Computed values

We ran DD-PBE0 on HSE06 geometries on a complex of a N self-interstitial and a N self-interstitial in gallium nitride (charge +1, spin 1/2, about C1 symmetry, nucleus: Ga with 4 N at 1.93 to 1.94 Å, 2.72 Å from the atom with the most spin) (remark: the isotropic part lacks core polarization) and found that its isotropic ⁶⁹Ga hyperfine coupling a is 56.2 MHz and its axial ⁶⁹Ga hyperfine coupling b (A∥ = a + 2b) is 3.86 MHz.

When Cr on Ga's site in β-Ga2O3 [C2/m] (charge 0, spin 3/2, on the Ga site with 6 O at a mean 2.00 Å, about Cs symmetry, nucleus: Ga with 4 O at 1.83 to 1.87 Å, 3.35 Å from the atom with the most spin, mean of 2 alike) is calculated with DD-PBE0 on HSE06 geometries (remark: the isotropic part lacks core polarization), the isotropic ⁶⁹Ga hyperfine coupling a is 10.9 MHz and the axial ⁶⁹Ga hyperfine coupling b (A∥ = a + 2b) is 0.81 MHz.